When SrFe2OSe2 (space group Pmmn) is calculated with PBEsol+DMFT (remark: not the ground state), the highest long-lived on-site d-electron moment in the paramagnetic (PM) phase is 3.788 μ_B and the highest instantaneous on-site magnetic moment of the d electrons is 3.821 μ_B.

When Co4CdSi3 (space group R3) is calculated with PBEsol+DMFT, the highest long-lived on-site d-electron moment in the paramagnetic (PM) phase is 0.262 μ_B, the highest instantaneous on-site magnetic moment of the d electrons is 1.353 μ_B and the quasiparticle mass enhancement is 1.462.

When Pt at the Co position (next to 3 Co and 5 Ni) in Y2Co5Ni5 (space group Pmmm) (1 in 10) is calculated with PBEsol+DMFT, the highest long-lived on-site d-electron moment in the paramagnetic (PM) phase is 0.768 μ_B and the highest instantaneous on-site magnetic moment of the d electrons is 1.587 μ_B.

We ran PBEsol+DMFT on Fe6Al2B (space group P-62m) and found that its highest long-lived on-site d-electron moment in the paramagnetic (PM) phase is 1.560 μ_B and its highest instantaneous on-site magnetic moment of the d electrons is 2.175 μ_B.